When an isolated sheet of WSeTe is calculated with WC (remark: doubtful), the ionization energy is 5.42 eV.